Computed values

LAK run on NbSnSe2S2 [No. 10] (remark: doubtful: it includes the strain energy of another functional's geometry) finished: mixing energy relative to NbSnS4 and NbSnSe4 in the P2/m structure = -2.994 meV per atom
MACE-MPA-0 (machine-learned potential) run on NbSnSe3S [Pm] (remark: doubtful: it includes the strain energy of another functional's geometry) finished: mixing energy relative to NbSnS4 and NbSnSe4 in the P2/m structure = -18.48 meV per atom